Simulation summary

With rVV10, we obtain for HfV3S3Se5 (P3m1) a magnetic moment per atom of 0.26 μB/atom.
With HSE06, we obtain for MnF3 (Pm-3m) a magnetic moment per atom of 1.00 μB/atom.
Calculations on NaMoAl2F6 (Fm-3m) with MVS yield a magnetic moment per atom of 0.30 μB/atom.
Calculations on TbRu2B2 (I4/mmm) with LDA yield a magnetic moment per atom of 1.21 μB/atom.
With WC, we obtain for ScTiMn4 (F-43m) (-3% biaxial strain in the (111) plane, other dimensions held) a magnetic moment per atom of 0.21 μB/atom.
Calculations on Li3RhO4 (Cmmm) with AM05+SOC (remark: not the ground state) yield a magnetic moment per atom of 0.23 μB/atom.
With PBEsol+SOC, we obtain for Ag5Co (P4/mmm) a magnetic moment per atom of 0.00 μB/atom.
With BLYP+D3, we obtain for alpha-oxygen (O) (under an applied pressure of 6 GPa) a magnetic moment per atom of 1.00 μB/atom.
With PBEsol, we obtain for MnPt (Pmma) a magnetic moment per atom of 0.00 μB/atom.
Calculations on NiRu (Pm-3m) (on the lattice of NiMn) with HISS yield a magnetic moment per atom of 1.61 μB/atom.
Calculations on La6IrO12 (R-3) (+2.4% uniaxial strain along [0001], other dimensions held) with HSE06 yield a magnetic moment per atom of 0.16 μB/atom.
With PBEsol, we obtain for D019 Fe3Ga (uniaxial strain ∥ [0001]: +0.8%) a magnetic moment per atom of 1.60 μB/atom.